- LaPtGe3 in P2/m, (100) surface, 8.5 Å film: DFT (PBEsol) E_vac − EF 4.14 eV
- Cs3NaTe4 in Immm, (010) surface, 16.1 Å film: r2SCAN meta-GGA E_vac − EF 3.50 eV